- cubic GaAs(111)B/trigonal La2O2S(0001): r2SCAN+rVV10 work of separation per unit area 0.965 J/m², minimum distance across the interface d_min 1.82 angstrom, dipole-induced potential shift at the interface 0.993 eV
- MAX-phase Zr2InN(0001)/cubic BN(111)A, coincidence cell 3: r2SCAN+rVV10 (remark: this method failed a lab check: work of separation) work of separation per unit area 4.96 J/m²
- TiGe2/AlAs(001) stack: r2SCAN with HSE06 band edges (remark: this method failed a lab check: a barrier's change between two contacts on one III–V crystal; this method failed a lab check: a barrier's change between two nitrides or other such compounds on Si or Ge) n-type Schottky barrier 0.860 eV, p-type Schottky barrier 1.13 eV
- NbW9(10-1) surface (P-1): r²SCAN surface energy γ 3.42 J/m²
- Ge2O7Si2 (C2/c): HSE calculated Eg (direct) 6.17 eV, calculated fundamental gap including spin–orbit effects 6.04 eV
- hexagonal close-packed Os(10-11)/t-ZrO2(001), coincidence cell 2: r2SCAN+rVV10 minimum distance across the interface d_min 1.99 angstrom, dipole-induced potential shift at the interface 0.523 eV
- cubic KCl(110)/hexagonal CdSe(11-20), coincidence cell 2: r2SCAN+rVV10 work of separation per unit area 0.285 J/m², minimum distance across the interface d_min 2.70 angstrom, dipole-induced potential shift at the interface -1.18 eV
- MoS2 on PtS2: r2SCAN+rVV10 with HSE06 band edges conduction band offset (MoS2 relative to PtS2) 0.0985 eV